Computed values

Crystal  System  Theory  Remark  Electromechanical coupling kt² [%]
wurtzite GaN with Sr on 8.33% of the cation sites and Zr on 8.33% of the cation sites  stress-free, one quasi-random Ga40Sr4Zr4N48 cell  r²SCAN+rVV10  not checked against measurements  2.5
indium-doped wurtzite Zn0.67Mg0.33O (4.17% of the cation sites) with 2.08% compensating cation vacancies  stress-free, one quasi-random Zn29Mg16In2O48 cell  GGA-PBEsol  not checked against measurements; functionals disagree widely  18.9
wurtzite ZnO alloyed with Be at 8.33% of the cation sites  (0001) film at +3% biaxial strain, one quasi-random Zn44Be4O48 cell  r²SCAN+rVV10  not checked against measurements  17.0
Na and Y co-doped wurtzite ZnO (16.7% and 16.7% of cation sites, respectively)  stress-free, one quasi-random Zn32Na8Y8O48 cell  HSE  not checked against measurements; functionals disagree widely  28.3
hexagonal wurtzite GaN with 8.33% anion-site P doping  stress-free, Ga48P4N44 cell  r²SCAN  not checked against measurements  1.1
wurtzite GaN with Zn on 25% of the cation sites and Ge on 25% of the cation sites  stress-free, one quasi-random Ga24Zn12Ge12N48 cell  HSE  not checked against measurements  1.2
Na and In co-doped wurtzite ZnO (25% and 25% of cation sites, respectively)  stress-free, one quasi-random Zn24Na12In12O48 cell  r²SCAN  not checked against measurements; functionals disagree widely  46.9
Na and Al co-doped wurtzite ZnO (25% and 25% of cation sites, respectively)  stress-free, one quasi-random Zn24Na12Al12O48 cell  DFT-LDA  not checked against measurements  12.7